At the r2SCAN meta-GGA level, tetragonal ordered MgSe0.8S0.2 [No. 82] shows a heat of formation of -1.50 eV atom⁻¹.

According to r2SCAN meta-GGA, orthorhombic thallium strontium oxide Tl2Sr2O5 [No. 46] has a heat of formation of -1.78 eV atom⁻¹.

According to r2SCAN meta-GGA, rhombohedral rubidium scandium sulfide RbScS2 [No. 166] has a heat of formation of -1.99 eV atom⁻¹.

According to r2SCAN meta-GGA, LiNbO3-type lithium metatantalate has a heat of formation of -2.95 eV atom⁻¹. As measured, LiTaO3 (R3c) has a formation enthalpy of -1419.2 kJ/mol, or -2.9418 eV/atom (hexagonal, 298 K).

According to r²SCAN+U, Ba2SrY2Cu2PtO10 [C2/m] has a heat of formation of -2.51 eV atom⁻¹.

According to r²SCANh, monoclinic magnesium metaborate [No. 15] has a heat of formation of -2.75 eV atom⁻¹.

According to r²SCAN+U, monoclinic scandium vanadium oxide ScV3O9 [No. 15] has a heat of formation of -2.65 eV atom⁻¹.

At the rev-vdW-DF2 level, B1 lead monoselenide shows a heat of formation of -0.56 eV atom⁻¹. As measured, it has a formation enthalpy of -99.997 kJ/mol.

According to r²SCAN+U, triclinic lanthanum magnesium molybdenum oxide La4MgMo2O12 [No. 2] has a heat of formation of -3.15 eV atom⁻¹.

At the r2SCAN meta-GGA level, rhombohedral indium niobium sulfide In2Nb3S6 [No. 155] shows a heat of formation of -1.11 eV atom⁻¹.

According to r²SCAN+rVV10, cubic Rb3SeF [No. 221] has a heat of formation of -1.93 eV atom⁻¹.

According to HSE06 hybrid DFT, orthorhombic strontium metavanadate [No. 60] has a heat of formation of -2.63 eV atom⁻¹.

According to r2SCAN meta-GGA, cubic nickel aluminum germanide Ni6AlGe [No. 225] has a heat of formation of -0.33 eV atom⁻¹.

At the r2SCAN meta-GGA level, hexagonal gadolinium indate shows a heat of formation of -2.79 eV atom⁻¹.

At the r2SCAN meta-GGA level, orthorhombic zirconium tantalum germanide Zr2Ta3Ge4 [No. 62] shows a heat of formation of -0.68 eV atom⁻¹.

At the r2SCAN meta-GGA level, cubic LiMgAl2 intermetallic [No. 225] shows a heat of formation of 0.02 eV atom⁻¹.